The etch step (*N)2(*NH)Si(OH) + HF(g) + H2O(g) → (*N)2(*NH)SiF + H2O(g) + H2O(g) (HF replacing OH, with H2O as the proton's relay) on β-phase Si3N4 (0001) surface functionalized with NH2 at 6.0 groups/nm² and NH at 6.0 groups/nm² (computational cell spanning 1.50 nm² in the surface plane) was studied in r2SCAN+rVV10, where its change in outward dipole moment per cell after the reaction step and removal of any gaseous product, relative to the surface before the step equals 0.06 e Å. Within ωB97M-V with measured sublimation enthalpies, the reaction Mo(N(CH3)2)4(g) + 3 Zn(C2H5)2(g) → Mo(s) + 3 Zn(g) + HN(CH3)2(g) + 15/2 C2H4(g) + 3 HCN(g) + 7 H2(g) (remark: this method missed its lab check) is found to have an enthalpy change of the reaction at 298 K of 9.68 eV. gaseous AlH(tBu) (name: (tert-butyl)hydridoaluminium) was studied in ωB97M-V//ωB97X-D3(BJ), where its Al 3p weight in the hole orbital created by vertical ionization equals 48 %, its Al 3s weight in the hole orbital created by vertical ionization equals 21 %, its C 2p weight in the hole orbital created by vertical ionization equals 13 %, its H 1s weight in the hole orbital created by vertical ionization equals 10 %, its fraction of the vertically ionized orbital outside the occupied free-atom shells equals 6 % and its RMS radius of the orbital vacated by vertical ionization equals 1.9 Å. Within r2SCAN-D4//ωB97X-D3(BJ), the gas-phase dissociative electron attachment e⁻ + Hf(CH2tBu)Cl3 → HfCl3⁻ + CH2tBu (remark: not checked against measurements) is found to have a thermochemical threshold Eth(0 K) of 1.96 eV. the gas-phase reaction GaEt3(SMe2) → GaEt3 + Me2S was studied in a collision-limit estimate on r2SCAN-D4//PBE0-D3(BJ) (remark: not checked against measurements), where its log10 of the upper-bound first-order rate constant (s⁻¹) in the high-pressure limit at 200 °C equals 11.9 and its log10 of the upper-bound first-order rate constant (s⁻¹) in the high-pressure limit at 300 °C equals 12.9. Within PBEsol ΔSCF on r2SCAN+rVV10 geometries, a C atom (bonded to H and 2 C) of intact adsorbed acetylacetone (enol) on clean MgO(100) (θ = 0.71 nm⁻²) (remark: not checked against measurements; at best metastable, as a reacted form is lower; less sure, as electrons probably drifted into a level that the hole pulls down) is found to have a C 1s core-level shift with respect to the C bound to H and 2 C atoms in gaseous Hacac of -0.23 eV. Within r2SCAN+rVV10, the reaction F* + H* → HF (ligand's removal by adsorbed hydrogen; following HF → F* + H*) on bare Ru(0001) surface (cell cross-section 1.01 nm² parallel to the surface) is found to have a transition-state interatomic distance of the H–F bond made in the reaction of 1.28 Å, a TS bond length r(H–Ru), shortest of 3 bonds broken in the reaction of 2.03 Å, a length of the longest of 3 scissile H–Ru bonds in the TS geometry of 3.33 Å, a TS bond length r(F–Ru), shortest of 3 bonds broken in the reaction of 2.14 Å, a length of the longest of 3 scissile F–Ru bonds in the TS geometry of 3.83 Å and a lower-bound estimate of the transition structure's imaginary frequency of 1147 cm-1. Within r2SCAN+rVV10 on rescaled rev-vdW-DF2 geometries, Cl in place of one Si atom 0.5 Å below the Si-terminated tetragonal WSi2(112) surface (Cl relaxes off the site) (remark: the same calculation in rev-vdW-DF2 missed its lab check on pure metals; a whole plane shifted sideways, so it may depend on the slab's size; metastable, as the impurity lies lower away from the site) is found to have an incorporation energy of Cl in place of Si (Cl supplied by gaseous HCl minus ½ H2, displaced atom going to crystalline Si) of -0.43 eV and an energy change on moving the impurity to this site from an equivalent site 4.4 Å below the surface of -4.71 eV. A defect pair of an O-site vacancy and a substitutional Zr impurity at the Si site in alpha-quartz silicon dioxide (charge +2, atom: O with 1 Si at 1.62 Å and 1 Zr at 1.94 Å, 1.9 Å from the defect) was studied in r2SCAN ΔSCF (remark: such values missed their lab check; an unsure alignment), where its change in oxygen 1s binding energy from its perfect-crystal value equals 0.36 eV and its initial-state contribution to the O 1s core-level shift relative to the perfect crystal equals 1.11 eV. Within DD-PBE0 on r2SCAN geometries, Cu interstitial in a-La2Hf2O7 (energetically preferred site of each cell, arithmetic mean over cells) (remark: not checked against measurements; a learned potential made the glass) is found to have an ε(2+/+) − Ev of 2.21 eV and an ε(+/−) − Ev of 4.13 eV. A defect pair of an interstitial H atom and a substitutional As impurity at the Si site in 4H-carborundum (P63mc) (4H polytype, charge +1, spin 1/2, on the quasi-cubic site of Si, about Cs symmetry, nucleus: Si with 4 C at 1.87 to 1.89 Å, 3.04 Å from the atom with the most spin, mean of 2 alike) was studied in DFT-HSE06 (remark: this charge is never the stable one; the isotropic part lacks core polarization), where its Si-29 contact hyperfine constant equals -22.6 MHz and its ²⁹Si anisotropic hyperfine parameter b (with A∥ = a + 2b) equals -2.27 MHz. A substitutional Be impurity at the In site in c-indium sesquioxide (C2-symmetry indium site, net defect charge -1, beryllium relaxes away from the substitutional position) was studied in DFT-HSE06, where its smallest eigenvalue of the on-site force-constant matrix of Be equals 7.8 eV/Å², its middle eigenvalue of the on-site force-constant matrix of Be equals 13.9 eV/Å² and its on-site spring constant k_max of beryllium in the direction of greatest stiffness equals 16.1 eV/Å². the gas-phase silylation TS for BBr3 + Si2H6 → BBr2SiH3 + SiH3Br (along the singlet reaction coordinate) was studied in ωB97X-D3(BJ), where its d(Si–Br) of the forming bond equals 2.71 Å and its Mayer bond order of the incipient Si···Br bond equals 0.33. the dissociation of aqueous [Fe(C6H5N3)(H2O)5]²⁺ into [Fe(C6H4N3)(H2O)5]⁺ and H⁺ (ligand, in any protonation state: benzotriazole) was studied in ωB97M-V/SMD//B3LYP-D4 with no outer waters and a literature proton hydration energy (remark: this method missed its lab check; the method's mean absolute error on like measurements is 4.1 log units), where its pKa value at 25 °C equals 5.1 and its standard free energy of reaction (ΔG°_r, 25 °C) equals 29.2 kJ mol⁻¹. Within ωB97M-V//ωB97X-D3(BJ), the gas-phase dissociation WO(OMe)⁻ → W(OMe) + O⁻ (remark: not checked against measurements; a ground state's spin is unsure) is found to have an energy change on dissociation at 0 K of 7.51 eV. the elementary step CCHCHCCC* → CCHCHC* + C2* on IrAl(110) with mixed Al/Ir termination was studied in harmonic transition-state theory on r2SCAN+rVV10//rev-vdW-DF2 (remark: the same calculation in rev-vdW-DF2 missed its lab check on barriers), where its log10 k_fwd (s⁻¹) at 200 °C equals -5.1, its log10 k_fwd (s⁻¹) at 300 °C equals -1.9, its log10 k_fwd (s⁻¹) at 400 °C equals 0.3 and its 300 °C reverse rate constant per site at unit coverages, log10(k/s⁻¹) equals -1.4. Within HSE06 (relaxed in HSE06), an interstitial O2 molecule in a-InGaZnO of composition In:Ga:Zn = 10:1:1 (at a site beside a void where it rests at charge 0 as a triplet O2 molecule, with O bonded to In at 2.61 Å, and O bonded to Zn at 2.40 Å) (remark: a learned potential made the glass; not checked against measurements, and a related check on crystals missed; one site in one model) is found to have an Ec − ε(0/2−) of 0.51 eV, an Ec − ε(0/−) of 0.62 eV and an Ec − ε(−/2−) of 0.41 eV. a 5-atom Ti cluster on bare GaN(10-10) (unreacted with the surface) was studied in r2SCAN+rVV10 (remark: this method missed its lab check; rests on an intact structure that is metastable against reacting with the surface; the flat form isn't level), where its energy of the heaped or upright form less the flat-lying form equals 0.41 eV. Within RPBE, Ru_3 cluster adsorbed on Co(0001) (most favorable lying-down configuration) (remark: its magnetic state differs between methods) is found to have a r_min(Ru-Ru) within the cluster of 2.51 Å, a d_min to surface Co of 2.34 Å, a sum of the Bader charges of the cluster atoms of -0.26 e, a sum of the Hirshfeld spin moments of the cluster atoms of 4.2 μ_B and an adhesion energy relative to the free cluster frozen in its supported geometry (positive = bound) of 7.04 eV. Within DFT (LDA), rutile TiO2 with 1 Ti replaced by Ba and 1 oxygen vacancy in a supercell of 16 formula units (lowest in energy of the configurations sampled, zero-stress P1 structure, undistorted rutile axes a ≤ b, monodomain at 0 K with strain held fixed) (remark: the same calculation in r2SCAN+rVV10 missed its lab check; the rutile cell is partly reconstructed; the rutile cell can't hold a distortion that may lower it; the cell is polar, so this may be a frozen ferroelectric's response; undoped rutile TiO2 comes out much too soft) is found to have a secant permittivity along c between ±1 MV/cm of 79.1, a change in c-axis polarization on applying 1 MV/cm along c with the stiffer polarity of 6.72 μC/cm2, a Wst at 1 MV/cm (along c, stiffer sense) of 3.33 J/cm³, a polarization change ΔP from 0 to 1 MV/cm along the softer of the ±c directions of 7.11 μC/cm2 and an energy storage density at 1 MV/cm in the softer direction along the c axis of 3.59 J/cm³. the CHCCHCHC* → CCHCHC* + CH* reaction on aluminum-terminated γ-TiAl(110) was studied in rev-vdW-DF2 (remark: not checked against measurements), where its energy change of the surface reaction, each species adsorbed on its own equals -0.45 eV. Within transition-state theory on ωB97M(2)//PBE0-D3(BJ), the gas-phase reaction Si(iBu)(NMe2)3 → SiH(NMe2)3 + Me2C=CH2 (remark: not checked against measurements) is found to have a lg(k∞/s⁻¹) at T = 200 °C of -22.3, a lg(k∞/s⁻¹) at T = 300 °C of -16.1 and a lg(k∞/s⁻¹) at T = 400 °C of -11.7. CH on Rh(111) (1.01 nm² of surface per periodic cell) was studied in rev-vdW-DF2, where its average formation energy per adsorbate at a coverage of 1.0 nm⁻², relative to gas-phase CH4 and H2 equals 0.59 eV, its average formation energy per adsorbate at a coverage of 4.0 nm⁻², relative to gas-phase CH4 and H2 equals 0.64 eV, its average formation energy per adsorbate at a coverage of 6.0 nm⁻², relative to gas-phase CH4 and H2 equals 0.68 eV, its average formation energy per adsorbate at a coverage of 7.9 nm⁻², relative to gas-phase CH4 and H2 equals 0.73 eV, its average formation energy per adsorbate at a coverage of 9.9 nm⁻², relative to gas-phase CH4 and H2 equals 0.86 eV and its average formation energy per adsorbate at a coverage of 11.9 nm⁻², relative to gas-phase CH4 and H2 equals 0.98 eV. the first transition state in the aqueous cleavage of the Si-O bond of Si(CH3)-O at a corner of the cage Si4O6, whose other corners bear H (a cluster model of a low-k organosilicate) by HF2⁻ (3 further explicit waters, etchant at 1 mol/L, associative path; at this point: Si-F forms) was studied in B3LYP-D4/C-PCM, where its distance between the central Si and the leaving O equals 1.682 Å, its magnitude of the imaginary wavenumber equals 115 cm-1, its incipient Si–F bond length equals 2.177 Å and its angle between the forming bond and the leaving-group bond equals 82 °.